According to RPBE, AuIn2Sn2 in Aea2, orthorhombic (+1.5% biaxial strain in the (001) plane) (remark: doubtful) has a near-Fermi-level density of states (DOS, window half-width ≈ 0.2 eV) of 0.455 states/eV per atom. At the r²SCAN level, Al2Cu in C2/m, monoclinic (-0.5% biaxial strain in the (001) plane) shows a near-Fermi-level density of states (DOS, window half-width ≈ 0.2 eV) of 0.268 states/eV per atom, a strain energy of 0.433 meV/atom and a direction-averaged in-plane stress σ_ip (positive for tension) of -0.846 GPa. At the r²SCAN level, IrCoGeSi in P21, monoclinic (+1% uniaxial strain along [001]) (remark: doubtful: the average over energy may be far from the value at the Fermi level itself, and can even change the other way) shows a near-Fermi-level density of states (DOS, window half-width ≈ 0.2 eV) of 0.309 states/eV per atom. At the GGA-PBE level, TiRh in Pm-3m, cubic (on the lattice of MnRh) shows a near-Fermi-level density of states (DOS, window half-width ≈ 0.2 eV) of 1.272 states/eV per atom and a Fermi velocity averaged over the Fermi surface of 3.720 10⁵ m/s. At the GGA-PBEsol level, Ge3C in P-6m2, hexagonal shows a near-Fermi-level density of states (DOS, window half-width ≈ 0.2 eV) of 0.241 states/eV per atom. According to GGA-PBE, TiW in P4/mmm, tetragonal has a near-Fermi-level density of states (DOS, window half-width ≈ 0.2 eV) of 1.170 states/eV per atom, a Fermi velocity averaged over the Fermi surface of 3.939 10⁵ m/s, a spin polarization around the Fermi energy of 0.63 % and a largest on-site spin moment of 0.276 μB. According to r²SCAN, SnPbGe2 in P-4m2, tetragonal (remark: doubtful) has a near-Fermi-level density of states (DOS, window half-width ≈ 0.2 eV) of 0.075 states/eV per atom. According to WC, WTi2VSi4 in Pmm2, orthorhombic (-2.25% biaxial strain in the (001) plane) has a near-Fermi-level density of states (DOS, window half-width ≈ 0.2 eV) of 0.605 states/eV per atom. According to LDA+SOC, SrAl2TaO6 in P4/mmm, tetragonal (at 2 GPa) has a near-Fermi-level density of states (DOS, window half-width ≈ 0.2 eV) of 0.189 states/eV per atom. According to r²SCAN, Ni2OSe in R-3m, rhombohedral has a near-Fermi-level density of states (DOS, window half-width ≈ 0.2 eV) of 0.670 states/eV per atom and a Fermi velocity averaged over the Fermi surface of 3.326 10⁵ m/s. At the PW91 level, NbP in Fm-3m, cubic shows a near-Fermi-level density of states (DOS, window half-width ≈ 0.2 eV) of 0.775 states/eV per atom and a Fermi velocity averaged over the Fermi surface of 6.509 10⁵ m/s. According to GGA-PBE, NaTl-type LiAl (+2% biaxial strain in the (111) plane) has a near-Fermi-level density of states (DOS, window half-width ≈ 0.2 eV) of 0.183 states/eV per atom, a Fermi velocity averaged over the Fermi surface of 5.693 10⁵ m/s, a strain energy of 4.867 meV/atom and a direction-averaged in-plane stress σ_ip (positive for tension) of 2.379 GPa. At the DFT-LDA level, WC-type NbN in P-6m2 shows a near-Fermi-level density of states (DOS, window half-width ≈ 0.2 eV) of 0.124 states/eV per atom, a modulus of rigidity (Hill average) of 236.1 GPa, a Young's modulus (Voigt–Reuss–Hill average) of 579.3 GPa and a total energy with respect to the I41md structure of -30.68 meV/atom. When NbN (hexagonal) is measured, the Young's modulus is 480 GPa. When NbN (phase not stated) is measured, the shear modulus is 156 GPa (isotropic average). According to revPBE, BeAl in P-6m2, hexagonal (at 6 GPa) has a near-Fermi-level density of states (DOS, window half-width ≈ 0.2 eV) of 0.365 states/eV per atom and a Fermi velocity averaged over the Fermi surface of 12.13 10⁵ m/s. According to DFT-LDA, MnRuAs in P-62m, hexagonal (-3% biaxial strain in the (0001) plane) has a near-Fermi-level density of states (DOS, window half-width ≈ 0.2 eV) of 0.771 states/eV per atom, a spin polarization around the Fermi energy of 3.32 % and a largest on-site spin moment of 3.305 μB. At the GGA-PBEsol level, SrYIr4C4 in F222 (at 8 GPa) shows a near-Fermi-level density of states (DOS, window half-width ≈ 0.2 eV) of 0.389 states/eV per atom. According to r²SCAN, Co2OSeI2 in P4mm, tetragonal has a near-Fermi-level density of states (DOS, window half-width ≈ 0.2 eV) of 0.892 states/eV per atom, a spin polarization around the Fermi energy of -3.58 % and a largest on-site spin moment of 1.765 μB. According to r²SCAN, Pt2CoNiSi4 in Pm, monoclinic has a near-Fermi-level density of states (DOS, window half-width ≈ 0.2 eV) of 0.263 states/eV per atom. According to SCAN, LaFeSe3 in Pm-3m has a near-Fermi-level density of states (DOS, window half-width ≈ 0.2 eV) of 0.715 states/eV per atom, a spin polarization around the Fermi energy of -64.48 % and a largest on-site spin moment of 3.107 μB. According to DFT-LDA, Li4CuAsF3 in P6/mmm (+2.25% uniaxial strain along [0001]) has a near-Fermi-level density of states (DOS, window half-width ≈ 0.2 eV) of 0.454 states/eV per atom. At the RPBE level, FeCoSeTe in Pmm2, orthorhombic (-2.25% biaxial strain in the (001) plane, other dimensions held) shows a near-Fermi-level density of states (DOS, window half-width ≈ 0.2 eV) of 0.625 states/eV per atom and a Fermi velocity averaged over the Fermi surface of 2.958 10⁵ m/s. At the DFT-LDA level, ordered NiGe0.25Si0.75 in R3, rhombohedral shows a near-Fermi-level density of states (DOS, window half-width ≈ 0.2 eV) of 0.351 states/eV per atom. According to r²SCAN, B2 NiAl has a near-Fermi-level density of states (DOS, window half-width ≈ 0.2 eV) of 0.400 states/eV per atom, a Fermi velocity averaged over the Fermi surface of 7.555 10⁵ m/s and a temperature of fusion (T_fus) of 2067 K. When it is measured, the melting point is 1955 K (B2, DTA). At the DFT-LDA level, CoGa in Pm-3m, cubic (on the lattice of CoFe) shows a near-Fermi-level density of states (DOS, window half-width ≈ 0.2 eV) of 0.508 states/eV per atom, a Fermi velocity averaged over the Fermi surface of 3.027 10⁵ m/s and a largest on-site spin moment of 0.000 μB.